Simulation summary

- Si5O(AsO4)6 in R-3: r2SCAN+rVV10, averaged at 300 K average effective mass of holes 5.11 m_e
- NiMg3O4 in Pm-3m: r2SCAN+U+rVV10, without spin-orbit coupling, averaged at 300 K, over all directions average effective mass of holes 1.64 m_e